Mn<sub>6</sub>V<sub>5</sub>Si [Cmmm], (010) facet, d<sub>slab</sub> = 12.0 Å by DFT-PBEsol (remark: doubtful) => total magnetic moment per atom 0.13 μB/atom
Cu<sub>2</sub>PtCo [P4mm] by HISS => total magnetic moment per atom 0.60 μB/atom
Au<sub>3</sub>Ag<sub>5</sub>Ti<sub>6</sub> [Amm2] by DFT-PBEsol => total magnetic moment per atom 0.06 μB/atom
V<sub>3</sub>Ta<sub>3</sub>Si<sub>2</sub>Ge [P-6] by DFT-PBEsol => total magnetic moment per atom 0.17 μB/atom
Co<sub>3</sub>Fe<sub>2</sub>Mn<sub>2</sub> [Imm2], (100) facet, d<sub>slab</sub> = 6.1 Å by DFT-PBEsol (remark: doubtful) => total magnetic moment per atom 1.34 μB/atom
Ir<sub>4</sub>FeRu [Pmmm], (110) facet, d<sub>slab</sub> = 4.4 Å by DFT-PBEsol => total magnetic moment per atom 0.42 μB/atom
CrLiSe<sub>2</sub>, (11-20) slab, ~7 Å thick ({110} of the parent cubic lattice) by DFT (r2SCAN) => total magnetic moment per atom 0.75 μB/atom
CuGeO<sub>3</sub> [C2/m] by r²SCAN+D3(BJ) (remark: not the ground state) => total magnetic moment per atom 0.20 μB/atom